At the r²SCAN on r²SCAN+rVV10 geometries level, a surface Si atom (bonded to 3 Si, and to S of the adsorbate; 0.5 Å below the adsorbate-free surface's top heavy atom; one of 2 alike) beside adsorbed atomic S on clean Si(100)-p(2×2) surface with asymmetric dimers (coverage 0.85 per nm²) shows a ground-state QTAIM charge of Si of 0.35 e, a Bader charge of Si with the core hole (hole charge included) of -0.80 e and a highest minus lowest initial-state Si 2p3/2 core-level shift (CLS) among like atoms of 0.22 eV. At the r²SCAN on r²SCAN+rVV10 geometries level, a Si atom (bonded to N and 3 C) of intact adsorbed SiMe3(NMe2) on HfO2 (amorphous, 6.7 surface F per nm²) (coverage 0.84 per nm²) (remark: one small patch, and a learned potential made the glass; the surface is metastable, as it has a lower form) shows a ground-state QTAIM charge of Si of 2.84 e, a Bader charge of Si with the core hole (hole charge included) of 2.00 e and an adsorbate Bader electron gain in the core-hole state (overstates charge transfer) of 0.09.